DFT results

Compound  Symmetry  Case  Method  Remark  E_vac − EF [eV]
ScAuAg  -  (110) film, about 7 Å thick, with Pd for the outermost Ag  r2SCAN meta-GGA  -  3.87
PtRhScMg  No. 216  (110) slab, film thickness 8.9 Å  DFT-LDA  -  4.39
Al2Pd4YCa  No. 187  (11-20) slab, film thickness 6.5 Å  r2SCAN meta-GGA  -  3.73
PtLa  -  (110) thin film, about 13 Å thick, with gadolinium in place of the outermost lanthanum  HISS  -  3.52
SnLa  -  (001) thin film, about 13 Å thick, with barium in place of the outermost lanthanum  DFT (PBEsol)  -  2.62
PtAu4Ag4  I4/mmm  (100) surface, 8.5 Å film  SOGGA  -  4.46
Sc3GeS2  No. 71  (001) slab, film thickness 16.7 Å  HSE06 hybrid DFT  -  2.48
ZnHf2Si  No. 11  (010) slab, film thickness 9.2 Å  HSE06 hybrid DFT  -  4.01
Mn3Cr2V  No. 123  (101) slab, film thickness 8.0 Å  BEEF-vdW  -  4.25
orthorhombic SnTi3  -  (010) slab, film thickness 5.2 Å  r2SCAN+D3(BJ)  -  4.28
HfLaGe3  No. 194  (11-20) slab, film thickness 6.4 Å  DFT (PBEsol)  -  4.32
Rh4WMg3  No. 139  (100) slab, film thickness 10.9 Å  WC  -  4.14
PtAu  Cmmm  (100) surface, 6.9 Å film  vdW-DF3-opt1  -  5.22
W2GeSi3  No. 71  (010) slab, film thickness 7.9 Å  r2SCAN meta-GGA  -  4.48
TaHf2Se6  No. 12  freestanding sheet, layer number N = 1  HSE06+D3(BJ)  doubtful  4.95
InTi3N  No. 12  (100) slab, film thickness 13.3 Å  WC  -  3.63
NbCu2  -  (110) film, about 10 Å thick ({100} on the underlying cubic axes), with Co for the outermost Cu  r2SCAN meta-GGA  -  4.39
VSc2C2  No. 15  (010) slab, film thickness 19.3 Å  DFT (PBEsol)  -  2.91
La3AlO  Cmcm  (100) surface, 7.6 Å film  MS-PBEl  -  2.02
CoNi2Te2  Ibam  (010) surface, 15.5 Å film  HSE06 hybrid DFT  -  4.54
Sc5Au4In  P4/mmm  (110) surface, 9.5 Å film  DFT (PBEsol)  -  3.80
AlNi6Ti5  No. 71  (001) slab, film thickness 6.0 Å  r2SCAN meta-GGA  -  3.91
CoSe  -  Se-site S in a sheet, site fraction 1/18  HSE06 hybrid DFT  doubtful: the cells may differ in a second way, such as a distortion that only some of them made, so their differences needn't come from the stated change  4.69
La2Sb  No. 129  (101) slab, film thickness 12.3 Å  r2SCAN+SOC  -  2.54
Pd2Au5Ag2  -  (001) film, about 8 Å thick (on the ordered crystal's own axes)  HSE06 hybrid DFT  -  4.71
Cu2NiTi  -  (001) thin film, ~10 Å thick ({001} of the parent tetragonal lattice), outermost Cu replaced by Co  SOGGA  -  4.34
BiAg5Pd6  No. 65  (010) slab, film thickness 18.7 Å  optB88-vdW  -  4.94
GaZnScCa  -  (110) thin film, about 7 Å thick, with magnesium in place of the outermost calcium  r2SCAN meta-GGA  -  4.08
GaNiCoHf  No. 216  (110) slab, film thickness 4.2 Å  HSE06 hybrid DFT  -  3.93
Pt2La3Si4  No. 12  (110) slab, film thickness 7.8 Å  DFT (PBEsol)  -  3.55
PtSSe  -  Se-site Cl in a sheet, site fraction 1/12  HSE06 hybrid DFT  doubtful: a missing or small moment may come from starting with too little spin, or none  4.96
PdMnTe4  -  (010) thin film, t_film ≈ 8 Å, surface ∥ parent {11-20}_hex, Cd replacing the outermost Mn  DFT (PBEsol)  -  4.52